Calculated properties

compound	case	functional	remark	shortest C–H bond length [angstrom]	longest C–H bond length [angstrom]	interatomic distance between bonded C and N atoms [angstrom]	z − z(top heavy atom of the adsorbate-free surface) [angstrom]
α-cristobalite SiO2(101) with 4.9 single silanols per nm²	C atom (in C6H19BHfN3O2; bonded to 3 H and N; one of 6 alike) of the adsorbed product of the step B-O-H* + Hf(NMe2)4 → B-O-Hf(NMe2)3* + HNMe2 (earlier: BCl3 binds at O-H and loses Cl as HCl, then H2O replaces the grafted group's Cl with OH, releasing HCl (twice)), coverage 0.61 per nm²	r2SCAN+rVV10	the product may have lower forms	1.09	1.10	1.45	5.0